According to rev-vdW-DF2, Ba4Mg2PtAuSn4 in Imm2 has an electronic DOS in a window of about ±0.4 eV centered on the Fermi energy of 0.715 states/eV per atom.
At the HISS level, Rh3Cu6In2Sn in C2/m, No. 12 shows an electronic DOS in a window of about ±0.4 eV centered on the Fermi energy of 0.236 states/eV per atom and a mixing enthalpy with respect to P4/mmm RhCu2In and P4/mmm RhCu2Sn of -9.092 meV/atom.
At the HSE level, MnHfSb2 in P-3m1, No. 164 shows an electronic DOS in a window of about ±0.4 eV centered on the Fermi energy of 0.263 states/eV per atom, a spin polarization ratio near the Fermi energy of -10.39 % and a largest on-site spin moment of 4.473 Bohr magnetons.
At the HSE level, HfZrB4 in Pmmm, No. 47 (1:1 superlattice) shows an electronic DOS in a window of about ±0.4 eV centered on the Fermi energy of 0.084 states/eV per atom.
According to LAK, IrGeSe4 in P-1, No. 2 has an electronic DOS in a window of about ±0.4 eV centered on the Fermi energy of 0.588 states/eV per atom.
At the HSE level, Ti3WAl2 in P4/mmm, No. 123 shows an electronic DOS in a window of about ±0.4 eV centered on the Fermi energy of 0.431 states/eV per atom.
According to GGA-PBEsol, La2Ni2AsP in Amm2 has an electronic DOS in a window of about ±0.4 eV centered on the Fermi energy of 0.553 states/eV per atom.
At the GGA-PBEsol level, delta′-NbN in P63/mmc shows an electronic DOS in a window of about ±0.4 eV centered on the Fermi energy of 0.218 states/eV per atom.
According to r²SCAN, K3HfZr2Te6 in Cm, No. 8 has an electronic DOS in a window of about ±0.4 eV centered on the Fermi energy of 0.522 states/eV per atom, a highest phonon frequency at q = 0 for the cell used in the calculation of 207.6 cm-1 and a mixing enthalpy with respect to R3m KZrTe2 and R3m KHfTe2 of -2.180 meV/atom.
At the GGA-PBEsol level, HfV2Rh9 in P-3m1, No. 164 ((0001)-plane biaxial strain: +1.6%, cell clamped out of plane) shows an electronic DOS in a window of about ±0.4 eV centered on the Fermi energy of 0.770 states/eV per atom, a strain energy of 14.08 meV/atom and a mean biaxial stress (tension positive) of 9.738 GPa.
At the HSE level, half-Heusler MnRhSb shows an electronic DOS in a window of about ±0.4 eV centered on the Fermi energy of 0.502 states/eV per atom, a spin polarization ratio near the Fermi energy of -0.44 % and a largest on-site spin moment of 4.319 Bohr magnetons.
At the GGA-PBEsol level, Y3AlN in Pm-3m, No. 221 shows an electronic DOS in a window of about ±0.4 eV centered on the Fermi energy of 0.378 states/eV per atom, a Voigt–Reuss–Hill shear modulus of 71.65 GPa, a Young's modulus (Voigt–Reuss–Hill average) of 171.9 GPa, a stiffness matrix element C11 of 200.8 GPa, a stiffness matrix element C12 of 42.71 GPa and a stiffness matrix element C44 of 67.10 GPa.